According to DFT (PBEsol), a (111)-oriented Bi1 Mg3 surface (Pm$\bar{3}$m) (15.8 Å thick film) has a work function Φ of 3.7 eV.
According to rev-vdW-DF2, a 2D form of ordered W$_{0.25}$Mo$_{0.75}$O$_3$ (Amm2) (2-layer stack) has a cleaving energy of 0.3 J/m2.
At the PBE+D3(BJ) level, neutral interstitial lithium in Hf1 Se2 Te2 Zr1 (P3m1) (supercell of 24 atoms) shows a largest host-atom relaxation distance of 0.141 Å.
According to DFT-LDA, Mg3Zn2CdTe6 (P31m) (remark: doubtful: it includes the strain energy of another functional's geometry) has a formation enthalpy of -0.6 eV atom⁻¹.
At the MACE-MPA-0 (machine-learned potential) level, Ca3 O4 Zn1 (P$\bar{4}$3m) shows a bulk elastic modulus of 74 GPa.
According to DFT (PBEsol), substitutional antimony on the germanium site in ordered Sn$_{0.25}$Si$_{0.25}$Ge$_{0.5}$ (P$\bar{4}$m2) (6.25% Sb doping) has a length of lattice vector a of 4.144 Å, a unit cell dimension c of 5.867 Å, a mean dopant-site bond length (CN = 4) of 2.716 Å and a lattice volume change on a per-atom basis of 1.977 %.
At the PET-OMAD-S (machine-learned potential) level, a (110)-oriented In1 N2 Y1 surface (P4/mmm) (9.6 Å thick film) shows an E$_{surf}$ of 0.9 J/m2.
At the MACE-MPA-0 (machine-learned potential) level, a neutral tungsten vacancy in Ta1 W1 (Cmmm) (supercell of 32 atoms, under tungsten-rich conditions) shows an energy of formation of 3.7 eV.